First-principles data

B1 BaO | PBEsol | calculated density 6.158 g cm⁻³ | average nearest-neighbor distance 2.744 angstrom | lattice parameter a 5.489 angstrom | average Ba-site bond length (6 nearest neighbors) 2.744 angstrom [measured: density = 5.992 g/cm³ (cubic, single crystal, 298 K), a = 5.496 Å (rocksalt)]
tetragonal MoW2 (#139) | PBEsol | calculated density 16.47 g cm⁻³ | average nearest-neighbor distance 2.725 angstrom | lattice parameter a 3.147 angstrom | c-axis length 9.440 angstrom | average Mo-site bond length (8 nearest neighbors) 2.725 angstrom
cubic Pb4Se3S (#221) | PBEsol | calculated density 8.189 g cm⁻³ | average nearest-neighbor distance 3.030 angstrom | lattice parameter a 6.060 angstrom | average nearest-neighbor distance around Se (CN = 6) 3.030 angstrom | average nearest-neighbor distance around S (CN = 6) 3.030 angstrom
3C-SiC (#216) | r2SCAN | calculated density 3.224 g cm⁻³ | average nearest-neighbor distance 1.886 angstrom | lattice parameter a 4.355 angstrom | shortest interatomic distance involving Si 1.886 angstrom [measured: density = 3.17 g/cm³ (zincblende, 300 K), a = 4.4 Å (3C zincblende, 300 K)]
rhombohedral K4BeP2 (#166) | PBEsol | calculated density 1.720 g cm⁻³ | average nearest-neighbor distance 2.720 angstrom | lattice parameter a 5.513 angstrom | c-axis length 25.01 angstrom | average Be-site bond length (2 nearest neighbors) 1.990 angstrom [measured: a = 5.588, c = 25.132 Å]
monoclinic B6Sb5As (#8) | PBEsol | calculated density 6.037 g cm⁻³ | average nearest-neighbor distance 2.180 angstrom | lattice parameter a 6.317 angstrom | lattice parameter b 10.95 angstrom | c-axis length 6.316 angstrom | conventional unit-cell parameter β 109.4 °
WRuN (P4/nmm) | PBEsol | calculated density 14.55 g cm⁻³ | average nearest-neighbor distance 2.296 angstrom | lattice parameter a 2.805 angstrom | c-axis length 8.671 angstrom | average W-site bond length (5 nearest neighbors) 2.134 angstrom
ZnO | PBEsol | calculated density 5.698 g cm⁻³ | average nearest-neighbor distance 1.973 angstrom | lattice parameter a 3.238 angstrom | c-axis length 5.225 angstrom | average Zn-site bond length (4 nearest neighbors) 1.975 angstrom [measured: density = 5.66 g/cm³ (300 K), a = 3.25, c = 5.21 Å]
Ir, -1.5% equibiaxial strain in (001) | PBEsol | calculated density 23.14 g cm⁻³ | average nearest-neighbor distance 2.668 angstrom | shortest Ir nearest-neighbour distance 2.668 angstrom | maximum distance from Ir to its first-shell neighbors 2.704 angstrom | out-of-plane strain normal to (001) 1.184 % [measured: unstrained Ir (Fm-3m): density = 22420 kg/m³ (at STP)]
tetragonal ZnCdS2 (#115) | PBEsol | calculated density 4.606 g cm⁻³ | average nearest-neighbor distance 2.380 angstrom | average nearest-neighbor distance around Zn (CN = 4) 2.337 angstrom | average nearest-neighbor distance around Cd (CN = 4) 2.508 angstrom
cubic CaAuSb (#216) | PBEsol | calculated density 7.906 g cm⁻³ | average nearest-neighbor distance 2.903 angstrom | lattice parameter a 6.705 angstrom | average Sb-site bond length (4 nearest neighbors) 2.903 angstrom
cubic KMgCl3 | PBEsol | calculated density 2.339 g cm⁻³ | average nearest-neighbor distance 2.674 angstrom | lattice parameter a 4.939 angstrom | average Cl-site bond length (2 nearest neighbors) 2.470 angstrom [measured: KMgCl3 (phase not stated): density = 2.2 g/cm³]